First-principles data

formula  case  theory  remark  +1/0 CTL referenced to the VBM of amorphous Al2O3 [eV]
Si_Al defect near the interface between amorphous Al2O3 and the amorphous SiO2 beneath it  within a-Al2O3, 1.0 Å beyond interface 2, first shell of 4 O  TASK  one site in one model; a metastable level in HSE06; the glass itself may hold the carrier; the same calculation in HSE06 missed its lab check  5.69